{"compound": "tetragonal ordered Ga0.5Al0.5Sb", "space_group": "P-4m2", "system": "O-on-Sb substitution (O_Sb), ordered alloy", "method": "r2SCAN+rVV10", "nearest-neighbor O-Al distance (charge state -1) [Å]": 1.73, "off-center distance of the O dopant, charge state -1 [Å]": 1.25}
{"compound": "amorphous In-Ga-Zn-O (In:Ga:Zn = 1:3:2)", "system": "O atom (of a hydroxyl; neighbours Zn at 1.95 Å (which has 5 O), In at 2.10 Å (6 O); H at 0.983 Å; 0.98 Å from the defect) at interstitial H (charge +1; as a hydroxyl; nearest metals Zn at 2.3 Å, In at 2.6 Å, Ga at 2.8 Å, Zn at 2.9 Å and Ga at 2.9 Å), 1 eV smearing, energy calibration from the experimental ZnO peak position", "method": "LAK with a full core hole on r2SCAN geometries", "remark": "not checked against measurements; a learned potential made the glass; includes a lasting rearrangement of the glass", "absorption cross-section at the only O K-edge peak [Mb]": 1.38}
{"compound": "α-cristobalite SiO2(101) surface with 4.9 single silanol groups/nm²", "system": "reaction O-Zr(NEtMe)3* + N2H4 → O-Zr(NEtMe)2(NHNH2)* + HNEtMe (co-reactant's ligand exchange; following O-H* + Zr(NEtMe)4 → O-Zr(NEtMe)3* + HNEtMe; the grafted Zr is bonded to one O and one OH of the surface), simulation box cross-sectional area: 1.63 nm2", "method": "HSE06-D3(BJ)//r2SCAN+rVV10", "remark": "r2SCAN+rVV10 missed its lab check on barriers; a barrierless path may exist; a higher saddle may lie on the way; a lower path may exist; other bonds change too", "Ea,rev (from adsorbed products) [eV]": 1.15}
{"compound": "amorphous InGaZnO4 generated with a cooling rate of 3 K/ps", "system": "H atom (of a hydroxyl; nearest O at 0.972 and 2.20 Å; its O has Ga at 1.94 Å (which has 5 O), In at 2.29 Å (6 O), In at 2.62 Å (6 O)) at interstitial H (charge +1; as a hydroxyl; nearest metals Ga at 2.5 Å, In at 2.7 Å, Ga at 2.9 Å, In at 3.1 Å and Zn at 3.1 Å)", "method": "r2SCAN", "remark": "such values missed their lab check, which had only other elements; a learned potential made the glass", "²H quadrupolar coupling constant (C_Q) [MHz]": 0.282, "electric field gradient asymmetry parameter": 0.07}